crystal & symmetry & case & functional & remark & result & lab value \\
\hline
ScGa2AlO6 & R3, No. 146 & Si-on-Ga substitution (site 2 of 2), 1 in every 8 substituted & DFT-PBE & - & substitution energy 0.28 eV & - \\
Ga3AlS6 & Cm, No. 8 & - & DFT-HSE06 & - & computed smallest direct gap 2.197 eV & - \\
Zr2Au(101) & I4/mmm, No. 139 & 6.3 Å thick & DFT-PBEsol & - & work function 3.56 eV & - \\
SnO2 & P3121, No. 152 & - & DFT-r2SCAN & doubtful: it includes the strain energy of another functional's geometry & formation energy -1.46 eV/atom & SnO2 (tetragonal, P42/mnm): formation enthalpy -2.006 eV/atom (298 K) \\